Calculated properties

Compound & Symmetry & System & Theory & Remark & Result \\
\hline
Fe11Si5 & No. 221 & vanadium-for-silicon substitution (site 1 of 3), 10% V & r2SCAN meta-GGA & doubtful: the cell isn't fully relaxed & density of states within about 0.4 eV of the Fermi energy 0.756 states/eV per atom; spin polarization ratio near the Fermi energy -24.57 %; total magnetization of the cell 38.28 μB; largest local spin magnetic moment μ_spin 2.712 μB \\
CaZrIr4Si4 & P4/mmm & Pd substituting for Ir, 1 in 12 & DFT (PBEsol) & - & density of states within about 0.4 eV of the Fermi energy 0.329 states/eV per atom \\
HfTiInN & No. 164 & niobium-for-titanium substitution, 1 in 8 & DFT (PBEsol) & - & density of states within about 0.4 eV of the Fermi energy 0.431 states/eV per atom \\
Mg5PtZn4 & No. 123 & neutral antisite platinum on the zinc sublattice (8-fold site), 40-atom cell & DFT (PBEsol) & - & density of states within about 0.4 eV of the Fermi energy 0.307 states/eV per atom \\
RuWO5 & No. 38 & phosphorus-for-oxygen substitution (next to 2 Ru and 1 W), 1 in 20 & AM05 & - & density of states within about 0.4 eV of the Fermi energy 0.254 states/eV per atom \\
Zr2Al3 & Fdd2 & Ni substituting for Al (10-fold site), 1 in 18 & r2SCAN+SOC & - & density of states within about 0.4 eV of the Fermi energy 0.593 states/eV per atom \\
Nb4AuSiC2 & No. 187 & neutral carbon vacancy, 32-atom cell & DFT (PBEsol) & - & density of states within about 0.4 eV of the Fermi energy 0.541 states/eV per atom \\
MgHf2Rh4Zn & No. 166 & neutral rhodium vacancy (next to 4 Hf, 1 Mg and 3 Zn), 32-atom cell & DFT (PBEsol) & - & density of states within about 0.4 eV of the Fermi energy 0.369 states/eV per atom \\
NbSi2C3 & No. 8 & - & HSE06 hybrid DFT & - & density of states within about 0.4 eV of the Fermi energy 0.291 states/eV per atom \\
Cu3Sn & No. 194 & arsenic-for-copper substitution, 1 in 18 & SOGGA & - & density of states within about 0.4 eV of the Fermi energy 0.286 states/eV per atom \\
TiTaNb6 & No. 38 & neutral tantalum vacancy, 32-atom cell & DFT (PBEsol) & - & density of states within about 0.4 eV of the Fermi energy 1.320 states/eV per atom \\
Mo4InGeC2 & No. 187 & chlorine-for-carbon substitution, 1 in 8 & HSE06 hybrid DFT & - & density of states within about 0.4 eV of the Fermi energy 0.394 states/eV per atom \\
ZrSnS3Te & No. 156 & - & DFT-LDA & - & density of states within about 0.4 eV of the Fermi energy 0.161 states/eV per atom \\
MgYCu4 & F-43m & neutral Y-on-Mg antisite, 24-atom cell & optB88-vdW & - & density of states within about 0.4 eV of the Fermi energy 0.550 states/eV per atom \\
YRhAl5 & No. 123 & neutral aluminum vacancy (12-fold site), 56-atom cell & r2SCAN meta-GGA & - & density of states within about 0.4 eV of the Fermi energy 0.271 states/eV per atom \\
Ba8Rh3Ag & No. 166 & - & MS0 & - & density of states within about 0.4 eV of the Fermi energy 0.608 states/eV per atom \\